DFT results

Formula  Symmetry  System  Method  Remark  Work function [eV]
Al2FeMn(1 1 0) surface  Cmcm  film 4.1 angstroms in thickness  r²SCAN  doubtful  4.5
NiSe2  -  Br substituting for Se in a sheet, 2.08% Br  GGA-PBEsol  -  4.9
BCoMg(1 0 0) surface  P4/nmm  film 10.5 angstroms in thickness  GGA-PBEsol  -  4.2
BiO12Sc6(11-20) surface  R-3  film 9.4 angstroms in thickness  r2SCAN+D3(BJ)-ATM  -  5.8
FeV2(10-10) surface  P-3m1  film 14.0 angstroms in thickness  LDA  -  4.3
Ge2PdSrZn(1 0 0) surface  I-4m2  film 8.5 angstroms in thickness  LDA  -  4.0
Au3BaGe  -  (100) surface slab, around 12 Å in thickness, indices relative to the ordered structure's axes, outermost Au exchanged for Cu  r²SCAN  -  3.2
MoW6(1 0 0) surface  Fmmm  film 7.9 angstroms in thickness  GGA-PBEsol  -  4.4